Calculated properties

Cl8 Li2 Pb1 Sn1 in P1̄ by r2SCAN+rVV10 -> cell volume per atom 25 Å^3/atom
Bi1 Ir1 S2 in R3̄m by r2SCAN -> DOS at the Fermi level (SOC included) 0.20 per eV per atom
Cu2Au4Zn5 in P2/m by r2SCAN -> unscreened Drude ħω_p 6.86 eV, unscreened plasma energy (minimum over polarisation directions) 6.17 eV, first (lowest) plasmon energy 11.04 eV, plasmonic quality factor −ε_1/ε_2 at 633 nm 0.52, percentage of solar radiation absorbed by an opaque slab 26 %, visible light transmittance of a 10 nm film 24 %
Ag1 Au9 Mg2 in P4/mmm by r2SCAN -> DOS at the Fermi level 0.28 per eV per atom
Cs2 Ir1 O6 Pd1 in P3̄m1 by r2SCAN -> O 2p electron count per atom (filled states) 4.8, occupied O 2p band center relative to the valence band maximum -2.87 eV
MgNiRuP2 in I-4m2 by r2SCAN -> d_NN(P–P) 2.18 Å, closest Ni–P contact distance 2.29 Å, closest Ru–P contact distance 2.29 Å, closest Mg–P contact distance 2.96 Å
Fe1 P6 Pd1 in C2/m by r2SCAN -> volume-normalized absorption cross section of a small nanosphere in water (400–700 nm) 6.3 μm²/μm³, volume-normalized absorption cross section of a small nanosphere in water (700–1350 nm) 1.2 μm²/μm³
Sc8RhGa3 in P63mc by r2SCAN -> Ga 4p electron count per atom (filled states) 2.9, E_F-referenced center of mass of the occupied Ga 4p partial DOS -1.99 eV
Y3VFe8 in R3m by r2SCAN -> μ_0M 0.85 T, degree of spin polarisation at the Fermi energy -35 %
HfCuP2 in P4/nmm by r2SCAN -> DOS at the Fermi level 0.30 per eV per atom
CaMgAuAl in Amm2 by r2SCAN -> magnitude of the Al quadrupole coupling constant 4.61 MHz, frequency of the uppermost Al NQR line 1.30 MHz
Mo4 Nb3 Ti2 in P3̄m1 by r2SCAN -> unscreened Drude ħω_p 4.94 eV, unscreened plasma energy (minimum over polarisation directions) 4.86 eV, first (lowest) plasmon energy 10.95 eV, plasmonic quality factor −ε_1/ε_2 at 633 nm 0.11, percentage of solar radiation absorbed by an opaque slab 33 %, visible light transmittance of a 10 nm film 17 %
SrCaSn4 in F-43m by r2SCAN -> stiffness matrix element C11 70.1 GPa, stiffness matrix element C12 28.8 GPa, stiffness matrix element C44 26.7 GPa
La7Ir2Sn2 in Imm2 by r2SCAN -> DOS at the Fermi level 0.95 per eV per atom
Ag5 Ca2 F12 in P1̄ by r2SCAN -> net spin moment 0.1 μ_B/atom
Sn2 Zr1 in P6₂22 by r2SCAN -> E_form -0.4 eV per atom